Simulation summary

[r²SCAN] diamond (C), substitutional Bi impurity, q = +1: Bi displacement from the ideal lattice site = 0.00 Å